First-principles data

PBEsol predicts that a neutral Al-on-Cu antisite defect (AlCu) (next to 5 Al and 3 Ni) in Pt2NiCu2Al7 in Cm (cell size N_atoms = 36) (remark: doubtful) has a D(E) averaged from about 0.4 eV below to about 0.4 eV above EF of 0.430 states/eV per atom.
HSE06 predicts that a neutral O interstitial (O_i) in Zr5In3 in P63/mcm (cell size N_atoms = 32) has a D(E) averaged from about 0.4 eV below to about 0.4 eV above EF of 0.722 states/eV per atom.
PBEsol predicts that a (11-20)-oriented surface of Pt4Cu3Al3 in P3m1 (4.2 Å slab) has a theoretical bandgap energy of 0.00 eV.
HSE06 predicts that a (010) film of InBi (about 8 Å thick (on the ordered crystal's own axes)) has an electron work function of 4.30 eV.
vdW-DF-C09 predicts that W3RuIr2 in P4/mmm has a D(E) averaged from about 0.2 eV below to about 0.2 eV above EF of 0.656 states/eV per atom.
PBEsol predicts that Nb substituting for Hf in BaPbHf2O6 in Amm2 (1 in 6) has a substitution energy E_sub of 3.00 eV.
PET-OMat-S (machine-learned potential) predicts that a Pb substitutional on Sb (PbSb) in Pd6Ge2Sb in P31m (1 of 6 replaced) has a substitution energy E_sub of 0.94 eV.
HSE06 gives a Fe substitutional on Co (FeCo) (11-fold site) in CaCo6As4 in P-6m2 (1 of 18 replaced) (remark: doubtful: it includes the strain energy of another functional's geometry) a substitution energy E_sub of -8.12 eV.
PET-OMat-S (machine-learned potential) gives a Sb substitutional on Se (SbSe) (site 1 of 3) in ordered NbMoS2.5Se1.5 in P1 (1 of 6 replaced) (remark: doubtful: it includes the strain energy of another functional's geometry) a substitution energy E_sub of 1.81 eV.
HSE12s predicts that Sn substituting for Ti (site 1 of 2) in ZrTi2NbN4 in P4mm (1 in 8) has a D(E) averaged from about 0.4 eV below to about 0.4 eV above EF of 0.325 states/eV per atom.
r2SCAN+D4 predicts that a (100)-oriented surface of AgCu9 in C2/m (8.1 Å slab) has an electron work function of 4.31 eV.
r2SCAN+D3(BJ) predicts that an In substitutional on Hg (InHg) in K2HgSnSe4 in I-42m (1 of 4 replaced) (remark: doubtful: a missing or small moment may come from starting with too little spin, or none) has a theoretical energy gap between occupied and unoccupied states of 0.000 eV.
LDA gives a Ga substitutional on Si (GaSi) in FeAl6Si2 in P-62m (1 of 6 replaced) a D(E) averaged from about 0.4 eV below to about 0.4 eV above EF of 0.383 states/eV per atom.
HSE06 predicts that LaSmN2 in P4/mmm has a net spin moment of 1.25 μB/atom.
PBEsol gives a (10-10)-oriented surface of Ti3Mo3Al2 in R32 (8.1 Å slab) a surface energy per unit area of 2.39 J/m².
PBEsol predicts that MnFe8Co3Ni4 in P4mm (remark: doubtful) has an elastic stiffness c13 of 160.6 GPa, an elastic stiffness c33 of 298.5 GPa, an elastic stiffness c44 of 140.3 GPa, a largest single-site spin moment (m_max) of 2.547 μ_B and a Hill-averaged Poisson ratio of 0.288.
vdW-DF2 gives Y6In2N in Fm-3m (remark: doubtful: it includes the strain energy of another functional's geometry) a formation energy of -0.59 eV per atom.
r2SCAN+D3(BJ) predicts that a Sb substitutional on Pt (SbPt) (site 4 of 4) in ordered PtS0.25Se1.75 in P3m1 (1 of 12 replaced) has a lattice parameter a of 3.708 angstrom, a unit cell dimension c of 21.32 angstrom, a mean dopant–neighbour distance over the 6 closest atoms of 2.707 angstrom and a relative change in volume per atom of 1.997 %.
r2SCAN predicts that the neutral S vacancy (VS) in ordered ZnS0.25Te0.75 in Amm2 (cell size N_atoms = 32) has a theoretical maximum gap around the Fermi energy of 1.375 eV and a theoretical energy gap between occupied and unoccupied states of 1.375 eV.
MACE-MPA-0 (machine-learned potential) predicts that MgSc5Ni4 in P4/mmm has an atomic volume of 17.5 Å³/atom.
HSE06 predicts that the (101) surface of Fr2PoCl4Br2 in I4/mmm (12.4 Å film) has a theoretical bandgap energy of 3.97 eV.
HISS gives a Mo substitutional on Zr (MoZr) (5-fold site) in Zr4N3 in P-1 (1 of 16 replaced) a D(E) averaged from about 0.4 eV below to about 0.4 eV above EF of 0.337 states/eV per atom.
LDA gives a Zn substitutional on Ga (ZnGa) (site 4 of 4) in Ga2S3 in Cm (1 of 12 replaced) (remark: doubtful) a total magnetization of the cell of 0.285 μ_B and a largest single-site spin moment (m_max) of 0.053 μ_B.
PBEsol gives the neutral Rh vacancy (VRh) in RhAuCuZn in F-43m (cell size N_atoms = 32) a D(E) averaged from about 0.4 eV below to about 0.4 eV above EF of 0.344 states/eV per atom.
r2SCAN+rVV10 gives the neutral Ge vacancy (VGe) in Mn6BGe2 in P31m (pure-element reservoirs, 27-atom supercell) a formation energy of 2.53 eV.
r2SCAN+SOC gives La12Sc6CoPt11 in Amm2 a D(E) averaged from about 0.4 eV below to about 0.4 eV above EF of 0.935 states/eV per atom.
HSE06 gives a neutral H interstitial in WC-type ZrSe in P-6m2 (54-atom cell) a D(E) averaged from about 0.4 eV below to about 0.4 eV above EF of 0.152 states/eV per atom.
PET-OMAD-S (machine-learned potential) predicts that HfTi2Al4 in I4/mmm has a softest optical mode frequency at q = 0 (negative if unstable) of 102.6 1/cm.
rVV10 gives an atomically thin sheet of SnBiSbTe4 in P2/m (layer count 1) a formation energy of -0.15 eV per atom.
BEEF-vdW predicts that ordered Cd0.5Mg0.25Zn0.25S0.25Te0.75 in Cm (remark: doubtful: it includes the strain energy of another functional's geometry) has a formation energy of -0.58 eV per atom.
r2SCAN+SOC gives a (001)-oriented surface of ZrPdIn2 in Cmcm (10.4 Å slab) an electron work function of 4.16 eV.
MACE-MPA-0 (machine-learned potential) predicts that Rb2Cd2OSe2 in C2/m has a formation energy of -1.05 eV per atom.